{"compound": "In2AlSb3", "space_group": "#8", "method": "r2SCAN meta-GGA", "ΔE_f [eV per atom]": 0.02}
{"compound": "HfSnO4", "space_group": "#12", "method": "rVV10", "atomic volume [Å^3/atom]": 14.0}
{"compound": "CsRbOsO2F4", "space_group": "#8", "system": "+3% (001) biaxial strain", "method": "SOGGA11", "atomic volume [Å^3/atom]": 25.3}
{"compound": "Cs2SrPbBi2", "space_group": "#115", "method": "DFT (PBEsol)", "remark": "without LO-TO splitting", "highest Γ-point phonon frequency [cm^-1]": 126}
{"compound": "Ti4AlO2S", "space_group": "#187", "method": "HSE06 hybrid DFT", "theoretical band gap [eV]": 0.00}
{"compound": "AlB2-type BaGa2", "space_group": "#191", "method": "DFT (PBEsol)", "average DOS within approximately ±0.2 eV of the Fermi level [states/eV per atom]": 0.680, "average Fermi velocity [10⁵ m/s]": 2.837, "ħω_p (directional average) [eV]": 2.795, "free-carrier plasma energy in the ab plane [eV]": 3.126, "c-axis Drude plasma frequency [eV]": 1.972, "ρ_0λ averaged over transport directions [10⁻¹⁶ Ω m²]": 24.88}
{"compound": "CoMnO3", "space_group": "#146", "method": "r2SCAN meta-GGA", "remark": "doubtful", "ΔE_f [eV per atom]": -1.73}
{"compound": "Zr4InAl", "space_group": "P-6m2", "method": "r2SCAN meta-GGA", "remark": "without LO-TO splitting", "highest Γ-point phonon frequency [cm^-1]": 277}
{"compound": "RuBr3 (ruthenium(III) bromide)", "space_group": "#12", "method": "DFT-LDA", "net spin moment [μB/atom]": 0.25}
{"compound": "In2Se5S", "space_group": "#1", "system": "+2% strain along [001], no Poisson relaxation", "method": "DD-r2SCANH", "theoretical band gap [eV]": 1.62}
{"compound": "LaTi2MgC", "space_group": "P4/mmm", "method": "r2SCAN meta-GGA", "theoretical density [g/cm^3]": 4.569, "mean nearest-neighbour (NN) spacing [Å]": 2.444, "unit-cell edge length a [Å]": 4.366, "cell parameter along the c axis [Å]": 5.167, "average distance from the Mg site to its 12 nearest neighbors [Å]": 3.284}
{"compound": "CaRuCdH6", "space_group": "#8", "method": "DFT (PBEsol)", "remark": "without LO-TO splitting", "highest Γ-point phonon frequency [cm^-1]": 1886}